Simulation summary

## monoclinic RbCdI₃·H₂O [Cc, no. 9]
r2SCAN+rVV10 results
bulk over shear modulus: 2.74
longitudinal sound speed: 2.14 km/s
transverse sound speed: 1.06 km/s
mean sound speed: 1.19 km/s
Debye temperature: 115 K
minimum lattice thermal conductivity: 0.25 W/(m K)

## tetragonal AuHf₂NSc [P4/mmm, no. 123]
DFT-r2SCAN results
absorption of a small sphere in water (400 to 700 nm): 12 μm²/μm³
absorption of a small sphere in water (700 to 1350 nm): 4.6 μm²/μm³

## Na2NiMn2O6 [C2/m]
r2SCAN+U results
nearest neighbours (Mn–O): 1.91 Å
nearest neighbours (Ni–O): 2.03 Å
nearest neighbours (Na–O): 2.34 Å

## C9H16CuN2O7 [P-1]
r2SCAN+rVV10 results
mean Bader charge (N): -1.23 e
mean Bader charge (H): 0.34 e
mean Bader charge (Cu): 1.19 e
mean Bader charge (C): 0.52 e
mean Bader charge (O): -1.26 e

## orthorhombic Ba₂O₆TaTi [Immm, no. 71]
r2SCAN+U results
sizes of spin moments (with spin-orbit coupling, Ti): 0.67 μB

## TlBa2BiS5 [Cmc21]
DFT-HSE06 results
calculated band gap: 1.23 eV

## cubic CaK₄Np₃O₁₂ [Im3̄m, no. 229]
DFT-r2SCAN results
sizes of spin moments (with spin-orbit coupling, Np): 0.89 μB

## orthorhombic GaTe₂Y₃ [Immm, no. 71]
DFT-HSE06 results
calculated band gap: 0.00 eV

## tetragonal HfInNZr₂ [P4/mmm, no. 123]
DFT-r2SCAN results
resistivity times mean free path along worst axis: 37.5 ×10⁻¹⁶ Ω m²

## tetragonal Al₂CoHf₂Ir₂Mn [P4̄m2, no. 115]
DFT-r2SCAN results
sizes of spin moments (with spin-orbit coupling, Mn): 3.68 μB
sizes of spin moments (with spin-orbit coupling, Co): 1.61 μB
net spin moment (with spin-orbit coupling): 2.11 μB per formula unit

## SnV3S6 [P63/mcm]
DFT-r2SCAN results
formation energy: -0.98 eV/atom

## trigonal Gd₂O₂Se [P3̄m1, no. 164]
DFT-r2SCAN results
gap slope with pressure: 22.6 meV/GPa
calculated gap slope with log volume: -2.56 eV
calculated least direct gap slope with log volume: -2.79 eV
log moment slope with log volume: 0.02
hydrostatic bulk modulus: 113 GPa

## orthorhombic EuFrTe₃Zn [Cmcm, no. 63]
r2SCAN+rVV10 results
sizes of spin moments (with spin-orbit coupling, Eu): 6.54 μB

## Ba4Ru2WO12 [R3m]
DFT-r2SCAN results
mean Bader basin volume (Ba): 21.2 Å³
mean Bader basin volume (Ru): 10.0 Å³
mean Bader basin volume (W): 8.8 Å³
mean Bader basin volume (O): 12.4 Å³

## RbLiPbBr4 [P21/m]
DFT-HSE06 results
calculated least direct gap: 4.38 eV
calculated band gap with spin-orbit coupling: 3.65 eV
calculated least direct gap with spin-orbit coupling: 3.71 eV

## Zr2VPdN [P4/mmm]
DFT-r2SCAN results
electrons per atom (filled shells, N 2p): 4.1
band centre from the Fermi level (filled shells, N 2p): -5.27 eV

## BaSrSn6 [P-6m2]
DFT-r2SCAN results
mean Bader charge (Ba): 1.21 e
mean Bader charge (Sr): 1.40 e
mean Bader charge (Sn): -0.43 e

## AlB2-type Al₂Th
DFT-r2SCAN results
mean Bader basin volume (Th): 26.2 Å³
mean Bader basin volume (Al): 22.1 Å³

## tetragonal GeNi₆Sb [P4/mmm, no. 123]
DFT-r2SCAN results
interband ε2 (0.5 eV): 23
interband ε2 (0.75 eV): 25
interband ε2 (1 eV): 55
interband ε2 (1.25 eV): 63
interband ε2 (1.5 eV): 50
interband ε2 (2 eV): 22

## triclinic AgBrCl₃Fe [P1, no. 1]
r2SCAN+U+rVV10 results
energy above hull: 59 meV/atom
density: 3.52 g/cm³

## tetragonal Ba₃Lu₂O₅S [P4/mmm, no. 123]
DFT-r2SCAN results
nearest neighbours (Lu–O): 2.08 Å
nearest neighbours (Ba–O): 2.70 Å
nearest neighbours (Ba–S): 3.50 Å

## monoclinic Ca₂O₆PtRh [C2/m, no. 12]
DFT-r2SCAN results
bulk over shear modulus: 2.19
longitudinal sound speed: 6.31 km/s
transverse sound speed: 3.36 km/s
mean sound speed: 3.76 km/s
Debye temperature: 499 K
minimum lattice thermal conductivity: 1.4 W/(m K)

## trigonal BaCl₆NaSc [P3̄1c, no. 163]
r2SCAN+rVV10 results
field gradient Vzz (Na): 0.181 ×10²¹ V/m²
field gradient's asymmetry (Na): 0.00
quadrupole coupling size (Na): 0.454 MHz
highest NQR line (Na): 0.227 MHz
field gradient Vzz (Ba): -0.195 ×10²¹ V/m²
field gradient's asymmetry (Ba): 0.00

## orthorhombic ordered MgIn₀.₅Al₀.₅ [Pmmm, no. 47]
DFT-r2SCAN results
unscreened plasma energy of free electrons: 8.92 eV
least unscreened plasma energy over polarisations: 8.72 eV
lowest plasmon: 12.32 eV
plasmonic quality −ε1/ε2 at 633 nm: 0.94
sunlight absorbed by an opaque piece: 18 %
daylight through a 10 nm film: 11 %